r2SCAN+SOC run on Ca2Os2Ge2C in C2/m, +2.4% shear strain between [010] and [001] finished: electronic DOS in a window of about ±0.2 eV centered on the Fermi energy = 0.332 states/eV per atom
DFT (LDA) run on LaPdTe in P-6m2 finished: electronic DOS in a window of about ±0.2 eV centered on the Fermi energy = 0.843 states/eV per atom, mean Fermi speed = 3.133 10⁵ m/s